formula  space group  functional  remark  highest zone-center phonon [cm⁻¹]
Sc2AgGa2  P4/mbm  DFT-PBEsol  without LO-TO splitting  278
Co3Al4 intermetallic  R3m  MEAM (force field)  doubtful: it relaxed to a cell whose proportions differ from the given one's by over 8%; without LO-TO splitting  343
NbNi intermetallic  P4/mmm  DFT-PBEsol  without LO-TO splitting  240
MgPdAu6 intermetallic  Fmmm  EAM (force field)  without LO-TO splitting  318
Ca2RhAl3 intermetallic  P63/mmc  DFT-PBEsol  without LO-TO splitting  381
titanium vanadium nickel silicide (TiV2NiSi2)  R-3m  SevenNet-l3i5 (machine-learned potential)  without LO-TO splitting  375
lanthanum copper phosphide (LaCu3P2)  C2/m  MACE-MPA-0 (machine-learned potential)  without LO-TO splitting  310
Sc4PtCu2Al intermetallic  R-3m  PET-MAD-S 1.6 (machine-learned potential)  without LO-TO splitting  299
ordered Rb0.5Li0.5Br  P4/nmm  PET-OMat-S (machine-learned potential)  without LO-TO splitting  342
calcium silver tin sulfide (CaAg2SnS4)  I-42m  MACE-MPA-0+D3(BJ) (machine-learned potential)  doubtful: it relaxed to a cell whose proportions differ from the given one's by over 8%; without LO-TO splitting  340
Cu7GaSi2  I4/mmm  MACE-MPA-0 (machine-learned potential)  without LO-TO splitting  325
tantalum manganese sulfide (TaMn2S6)  C2/m  rVV10  without LO-TO splitting  358
TiMoSn  I4/mmm  SevenNet-0 (machine-learned potential)  without LO-TO splitting  214
MgZr4Cu  P4/mmm  EAM (force field)  without LO-TO splitting  286
Hf4NiAl  P4/mcc  DFT-PBEsol  without LO-TO splitting  432
hafnium zirconium nitride (Hf2ZrN)  Pnna  PET-MAD-S 1.6 (machine-learned potential)  without LO-TO splitting  514